Computed values

Si segregated at the Σ5 (210)[001] symmetric tilt grain boundary in bcc Mo, Γ = 1/0.89 atoms/nm² / r2SCAN (remark: this method missed its lab check) / solute segregation energy to the lowest-energy site from a substitutional site in bulk Mo (negative if bound): -1.40 eV
anatase TiO2 (I41/amd), Cu on Ti's site, charge -2, spin 1/2, about C2v symmetry, nucleus: O with 2 Ti at 1.85 to 1.92 Å and 1 Cu at 1.98 Å, 1.98 Å from the atom with the most spin, mean of 2 alike / DD-PBE0 on HSE06 geometries / isotropic part of the ¹⁷O hyperfine tensor: -39.1 MHz / ¹⁷O anisotropic HFCC A$_{aniso}$ (A∥ = A$_{iso}$ + 2A_aniso): -7.59 MHz / oxygen-17 quadrupole coupling constant (QCC): -1.90 MHz / net spin within the atom's Voronoi cell: 0.043 electrons
B2 AgSc / r2SCAN+SOC (remark: not checked against measurements) / squared intraband plasma frequency in energy units, ħ²ω_p²: 28.5 eV²
amorphous InGaZnO4 with 6.9 OH per nm², Si atom (in C3H9Si; bonded to 3 C, and to O of the surface) of reacted SiMe3Cl (split into C3H9Si (on O) and Cl (on In)), coverage 0.86 per nm² / r2SCAN ΔSCF on r2SCAN+rVV10 geometries (remark: not checked against measurements; one small patch, and a learned potential made the glass; the surface is metastable, as it has a lower form; other products may be lower) / Si 2p3/2 BE shift referenced to Si attached to 3 C and one Cl in chlorotrimethylsilane vapor: -0.78 eV / initial-state part of the Si 2p3/2 shift (relative to Si bonded to 3 C and Cl in gaseous SiMe3Cl): -0.01 eV / final-state (screening) part of the Si 2p3/2 shift (relative to Si bonded to 3 C and Cl in gaseous SiMe3Cl): -0.77 eV